## Cu2Mg2Ca3P4 in P-3m1, neutral Ca antisite on the Mg site, 33-site supercell, all Δμ = 0 relative to the elemental phases
r2SCAN results
E_form: 0.36 eV

## GaPd2Mg in P4/mmm
vdW-DF-C09 results
density of electronic states g(E) within roughly 0.4 eV on either side of the Fermi level: 0.399 states/eV per atom

## Mo4BSi in P4/mcc, (101)-oriented surface, d_slab = 9.2 Å
r2SCAN results
work function φ: 4.21 eV

## Fe3Co2Ni in P3m1
PBEsol results
remark: not the ground state
density of electronic states g(E) within roughly 0.2 eV on either side of the Fermi level: 1.474 states/eV per atom
spin polarization near EF: -2.15 %
G_Hill: 113.7 GPa
VRH Young's modulus: 278.2 GPa
second-order elastic constant C33: 388.6 GPa
second-order elastic constant C44: 95.32 GPa

## Au4Ti3 in I4/mmm
PBEsol+DMFT results
calculated E_gap: 0.00 eV

## Si2CN4 in Aea2, Sn substituting for C, 1 in 4
PBEsol results
substitutional energy: 3.78 eV

## Sn3Ge12Si in Pm, neutral Ge antisite on the Sn site (next to 4 Ge), 32-site supercell, all Δμ = 0 relative to the elemental phases
PBEsol results
E_form: -0.03 eV

## GaZnTa4C2 in P-6m2, Cd-for-Ga substitution, 1/4 substitution
LDA results
density of electronic states g(E) within roughly 0.4 eV on either side of the Fermi level: 0.355 states/eV per atom

## Ga2In4P5As in Pm, neutral In vacancy (site 1 of 4), 24-atom host supercell
HSE06 results
remark: doubtful: the moment doesn't fit the electron count, so bands are partly filled on this k-mesh
calculated largest energy gap near the Fermi level: 0.617 eV
calculated HOMO-LUMO energy gap ΔEHL: 0.000 eV
total spin moment ms of the cell: 1.5 μB
maximum atom-resolved spin moment: 0.489 μB

## Fe3Sc in R-3m
PBEsol results
second-order elastic constant C13: 114.5 GPa
second-order elastic constant C33: 316.6 GPa
second-order elastic constant C44: 71.74 GPa
maximum atom-resolved spin moment: 1.794 μB
ν (Hill average): 0.293

## AuKI4 in P21/c
HISS results
calculated E_gap: 1.37 eV

## Ca2Pt3NiSi4 in P-4m2, neutral Si vacancy (site 3 of 3), 30-atom cell, from the pure elements
HSE06 results
remark: doubtful: it includes the strain energy of another functional's geometry
E_form: 1.96 eV